Si-Si bond oxidation by HOCl in water (silicon cluster model Si(OH)₃-SiH₃), 3 additional explicit water molecules, 1 M etchant, single-step oxidation
functional: ωB97M-V/C-PCM//B3LYP-D4
remark: this method missed its lab check
Gibbs energy change ΔG for forming the prereaction complex from the separated reactants at 25 °C: 19.8 kJ mol⁻¹
Gibbs energy of the transition state relative to the separated reactants (2 Si-O bonds form, Si-Si breaks, O-Cl breaks and 3 H transfers, 25 °C): 78.6 kJ/mol
ΔG of the product complex vs. separated reactants (25 °C): -472.6 kJ mol⁻¹

4-layer stack of H-MoTe2 in AbA CaC AcA CbC stacking, stacking order: bottom → top, anions: uppercase
functional: rev-vdW-DF2
remark: not checked against measurements
a (fixed at the monolayer value): 3.523 Å
layer-layer binding energy per vdW interface: 23.19 meV/Å²
electrostatic potential of the top vacuum region relative to the bottom one: 0.0 mV
vertical electric polarisation P_2D (upwards taken as positive): 0.000 pC/m

dissociation of adsorbed CH₂CCHC into adsorbed CHCCHC and H on Ni/Si-terminated NiSi(010) (b < a < c setting)
functional: rev-vdW-DF2
remark: this method missed its lab check; the surface itself rearranges
activation energy from the adsorbed reactant: 1.20 eV

gaseous B(CF3)2, name: bis(trifluoromethyl)boron
functional: ωB97M-V without VV10//ωB97X-D3(BJ)
remark: not checked against measurements
isotropic static electronic polarizability: 6.88 Å^3